Simulation summary

hybrid DFT (HSE06) run on CuNa2SbTe3 (No. 198) finished: theoretical direct band gap = 1.56 eV
hybrid DFT (HSE06) run on PtRb2Se2 (No. 71) finished: theoretical direct band gap = 2.69 eV, theoretical band gap with SOC = 2.06 eV
hybrid DFT (HSE06) run on W3Hf5O19 (No. 2) finished: theoretical direct band gap = 3.65 eV
hybrid DFT (HSE06) run on NaSnOF3 (Pnma) finished: theoretical direct band gap = 4.95 eV, density ρ = 4.19 g/cm³
hybrid DFT (HSE06) run on K2Tl2V2O7 (P-3m1) finished: theoretical direct band gap = 3.18 eV, theoretical band gap with SOC = 2.94 eV
hybrid DFT (HSE06) run on La2O2(O2) (P3121) finished: theoretical direct band gap = 5.35 eV, theoretical band gap with SOC = 5.28 eV
hybrid DFT (HSE06) run on InAgF6 (No. 148) finished: theoretical direct band gap = 2.94 eV, theoretical band gap with SOC = 2.89 eV
hybrid DFT (HSE06) run on Ca3SbN (No. 194) finished: theoretical direct band gap = 1.71 eV, theoretical band gap with SOC = 1.57 eV
hybrid DFT (HSE06) run on Ge4SiS6 (No. 9) finished: theoretical direct band gap = 2.35 eV
hybrid DFT (HSE06) run on Hf2TeSe3 (No. 12) finished: theoretical direct band gap = 0.78 eV, theoretical band gap with SOC = 0.53 eV
hybrid DFT (HSE06) run on Ba5O(PO4)3 (P63/m) finished: theoretical direct band gap = 3.17 eV
r2SCAN+U+rVV10 run on ilmenite-type ZnTiO3 (R-3) finished: theoretical direct band gap = 3.59 eV; vs expt.: band gap = 3.1 eV
hybrid DFT (HSE06) run on LiBe2InTe4 (Pmn21) finished: theoretical direct band gap = 2.29 eV, density ρ = 4.98 g/cm³, decomposition energy (negative if stable) = 42 meV per atom
hybrid DFT (HSE06) run on MoHg6As7P7 (R3) finished: theoretical direct band gap = 0.53 eV
hybrid DFT (HSE06) run on GaZnCa2AsO3 (No. 129) finished: theoretical direct band gap = 1.32 eV, theoretical band gap with SOC = 1.22 eV
hybrid DFT (HSE06) run on Ca2LiICl3F (No. 2) finished: theoretical direct band gap = 6.09 eV
hybrid DFT (HSE06) run on Sm2TiO5 (Pnma) (remark: 4f levels left out) finished: theoretical direct band gap = 5.27 eV; vs expt.: Sm2TiO5 (Pnma): optical gap = 4.7 eV (film, 298 K, oxidised Sm/TiO2 bilayer on quartz, Tauc plot)
hybrid DFT (HSE06) run on Al2ZnGeN4 (No. 31) finished: theoretical direct band gap = 4.40 eV
hybrid DFT (HSE06) run on Cd4Cs5As2Te2I3 (No. 123) finished: theoretical direct band gap = 2.03 eV, theoretical band gap with SOC = 1.85 eV
hybrid DFT (HSE06) run on Al2AcPrO6 (No. 155) (remark: 4f levels left out) finished: theoretical direct band gap = 5.21 eV
hybrid DFT (HSE06) run on SrBaTe2 (No. 166) finished: theoretical direct band gap = 2.93 eV, theoretical band gap with SOC = 2.03 eV
hybrid DFT (HSE06) run on CaBiNiSbO6 (Pc) finished: theoretical direct band gap = 4.21 eV, density ρ = 7.19 g/cm³, decomposition energy (negative if stable) = 43 meV per atom
hybrid DFT (HSE06) run on Zn3Sr2O5 (No. 71) finished: theoretical direct band gap = 2.61 eV, theoretical band gap with SOC = 2.01 eV
DFT (r2SCAN) run on NbGaBa2O6 (No. 225) finished: theoretical direct band gap = 3.79 eV